Computed values

We ran DFT (r2SCAN) on Mo4N2H (I-4m2) and found that its mass density is 9.30 g cm⁻³, its E_compound − E_competing phases is 117 meV per atom, its cohesive energy (E_coh) is 5.16 eV/atom and its DOS at E_F is 0.55 per eV per atom. We ran DFT (r2SCAN) on potassium hydride (P63/mmc) and found that its mass density is 1.49 g cm⁻³, its E_compound − E_competing phases is 27 meV per atom and its cohesive energy (E_coh) is 1.86 eV/atom. Experimentally, KH (B1, Fm-3m) has a density of 1.47 g/cm³. Experimentally, KH (Fm-3m) has a cohesive energy of 88 kcal/mol. When Ni5O6 (R-3m) is calculated with DFT (r2SCAN), the mass density is 6.47 g cm⁻³, the E_compound − E_competing phases is 123 meV per atom and the cohesive energy (E_coh) is 4.69 eV/atom. We ran DFT (r2SCAN) on Ga3PTe3 (Cc) and found that its mass density is 5.27 g cm⁻³ and its cohesive energy (E_coh) is 3.08 eV/atom. We ran DFT (r2SCAN) on Al9Co2Yb (P6/mmm) and found that its mass density is 4.39 g cm⁻³, its E_compound − E_competing phases is 33 meV per atom, its cohesive energy (E_coh) is 4.01 eV/atom and its DOS at E_F is 0.17 per eV per atom. When Rh3Fe8Mn (Pmmm) is calculated with DFT (r2SCAN), the mass density is 8.76 g cm⁻³, the E_compound − E_competing phases is 46 meV per atom, the cohesive energy (E_coh) is 4.88 eV/atom and the DOS at E_F is 0.47 per eV per atom. We ran DFT (r2SCAN) on silicon carbide (R-3m) and found that its mass density is 3.18 g cm⁻³, its E_compound − E_competing phases is 80 meV per atom and its cohesive energy (E_coh) is 6.36 eV/atom. In experiments on SiC (phase not stated), the density is 3.2 g/cm³ (fibre) and the cohesive energy is 1230 kJ/mol, or 6.374 eV per atom. We ran DFT (r2SCAN) on MnLa2PbS5 (I4/mcm) and found that its mass density is 5.40 g cm⁻³ and its cohesive energy (E_coh) is 4.89 eV/atom. When K3O2I (P4/mmm) is calculated with r²SCAN+rVV10, the mass density is 2.86 g cm⁻³, the E_compound − E_competing phases is 81 meV per atom and the cohesive energy (E_coh) is 3.03 eV/atom. We ran r²SCAN+U on Sc4MnNi3O12 (P-1) and found that its mass density is 5.14 g cm⁻³ and its E_compound − E_competing phases is 36 meV per atom. We ran DFT-PBEsol on Nb3CuO8 (P-1) and found that its mass density is 4.76 g cm⁻³ and its E_compound − E_competing phases is 20 meV per atom. When Al2S3 (I41/amd) is calculated with hybrid DFT (HSE06), the mass density is 2.69 g cm⁻³. Measurements on Al2S3 (wurtzite) find a density of 2.55 g/cm³.